Formula, Space group, Case, Functional, Remark, Distance between Li and its nearest neighbor Se in the -1 charge state [Å]
monoclinic arsenic triselenide, C2/m, Li interstitial defect (Li_i), HSE06, this charge state isn't settled, 2.67